Q: What does DFT-HSE06 give for an O vacancy (charge +1; the missing O was bonded to 3 In and 1 Ga; nearest metals Ga at 1.9 Å, In at 2.3 Å, In at 2.5 Å, In at 2.8 Å and In at 3.5 Å) in a-InGaZnO (In:Ga:Zn = 10:1:1) (remark: not checked against measurements; a learned potential made the glass)?
A: The ΔE vs. the mean of the q+1 and q−1 charge states (state q never stable if ΔE > 0) is 1.66 eV.

Q: What does DFT-HSE06 give for an O vacancy (charge +1; the missing O was bonded to 2 In, 1 Ga and 1 Zn; nearest metals Ga at 1.8 Å, Zn at 2.3 Å, In at 2.4 Å, In at 3.1 Å and Ga at 3.7 Å) in low-density a-InGaZnO₄ (ρ = 5.24 g/cm³) (remark: not checked against measurements; a learned potential made the glass)?
A: The ΔE vs. the mean of the q+1 and q−1 charge states (state q never stable if ΔE > 0) is 1.00 eV.

Q: What does DFT-HSE06 give for interstitial H (charge 0; as H on metal; nearest metals Zn at 1.7 Å, Zn at 1.9 Å, Zn at 2.7 Å, In at 2.8 Å and Zn at 2.8 Å) in a-InGaZnO (In:Ga:Zn = 1:3:2) (remark: not checked against measurements; a learned potential made the glass)?
A: The −U/2 with U = E(q+1) + E(q−1) − 2E(q), positive if this form is never stable, counting only the hydride at -1 is 2.17 eV.

Q: What does DFT-HSE06 give for interstitial H (charge 0; as a hydroxyl; nearest metals Ga at 2.2 Å, Ga at 2.6 Å, Ga at 2.7 Å, Ga at 2.7 Å and Ga at 2.7 Å) in amorphous Ga2O3 (remark: not checked against measurements; a learned potential made the glass)?
A: The −U/2 with U = E(q+1) + E(q−1) − 2E(q), positive if this form is never stable, counting only the hydride at -1 is 0.78 eV.

Task: estimate the DFT-HSE06 result for interstitial H (charge 0; as H on metal; nearest metals Zn at 1.8 Å, Zn at 1.8 Å, Ga at 3.1 Å, In at 3.1 Å and Zn at 3.2 Å) in a-InGaZnO (In:Ga:Zn = 1:1:4) (remark: not checked against measurements; a learned potential made the glass; the structure isn't a minimum in HSE06).
Answer: −U/2 with U = E(q+1) + E(q−1) − 2E(q), positive if this form is never stable, counting only the hydride at -1 2.20 eV

Q: What does DFT-HSE06 give for an O vacancy (charge +1; the missing O was bonded to 1 Ga and 2 Zn; nearest metals Zn at 1.6 Å, Ga at 2.0 Å, Zn at 2.2 Å, Ga at 3.2 Å and In at 3.6 Å) in a-InGaZnO (In:Ga:Zn = 1:4:1) (remark: not checked against measurements; a learned potential made the glass)?
A: The ΔE vs. the mean of the q+1 and q−1 charge states (state q never stable if ΔE > 0) is 1.13 eV.